DFT results

* Li₂NbO₆Sb [R3], neutral lithium on the niobium site, 40-atom cell: GGA-PBE total spin magnetic moment of the cell 4 μ_B, largest atomic spin magnetic moment 0.543 μ_B
* LiCl (lithium chloride) [R3̄m], sulfur substituting for chlorine, under +1% of biaxial strain in the (111) plane, 12.5% S: SCAN total spin magnetic moment of the cell 1 μ_B, largest atomic spin magnetic moment 0.433 μ_B